Task: estimate the r²SCAN result for MoAuAl2 in P4/mmm.
Answer: plasma frequency 4.36 eV, rms Fermi velocity 6.62 ×10⁵ m/s, resistivity times mean free path 19.0 ×10⁻¹⁶ Ω m², lowest plasma frequency 4.25 eV, highest plasma frequency 4.56 eV and resistivity times mean free path along best axis 18.9 ×10⁻¹⁶ Ω m²

Task: estimate the r²SCAN+rVV10 result for C3H18N3Na3O9S3 in R-3.
Answer: energy above hull 56 meV/atom, cohesive energy 3.91 eV/atom and density 1.63 g/cm³

Task: estimate the r²SCAN result for Ca8AuSn2 in C2/m.
Answer: magnetisation 0.033 T and spin polarisation at Fermi level 45 %

Q: What does r²SCAN give for YRhGa2 in Cmcm?
A: The bulk modulus is 107 GPa.